Computed values

We ran LDA on LaBiFe2O6 (space group R3) and found that its DOS within ~0.2 eV of EF is 0.574 states/eV per atom, its spin polarization near the Fermi level is -49.41 % and its maximum site-projected spin moment is 3.665 μB.
We ran PBEsol on ZnTi (space group Pm-3m) (at the lattice parameters of ZnLi) and found that its incompressibility is 170 GPa.
When CuAu-I Al0.5Ga0.5As is calculated with r2SCAN, the V/N is 22.8 Å3/atom.
When ordered Ta0.25Nb0.75C (space group Pmm2) is calculated with PBEsol, the DOS within ~0.4 eV of EF is 0.225 states/eV per atom.